## Si(111) surface with Br termination, reaction H(g) + Br* → HBr(g) (abstraction by a radical) at a surface Si atom, lateral cell area of 1.15 nm²
r²SCAN+rVV10 results
remark: its electronic state is in doubt
zero-point vibrational energy (ZPVE) correction to the adsorption energy of the reactant before it reacts: 0.13 eV